First-principles data

formula  method  remark  result
F-43m CdS(110)/Fd-3m C(110) heterojunction  r2SCAN+rVV10 with HSE06 band edges  -  band offset VBM(CdS) − VBM(C) -0.20 eV; band offset CBM(CdS) − CBM(C) -3.39 eV
I-42d ZnSnAs2(110) on R-3m RbPrSe2(10-11)  r2SCAN+rVV10 with HSE06 band edges  4f levels left out  band offset VBM(ZnSnAs2) − VBM(RbPrSe2) 1.41 eV; band offset CBM(ZnSnAs2) − CBM(RbPrSe2) -0.46 eV